lanthanum copper oxyselenide (LaCuOSe) in P4/nmm, -1.5% equibiaxial strain in (110)
functional: DFT (PBEsol)
strain normal to the (110) plane: 1.261 %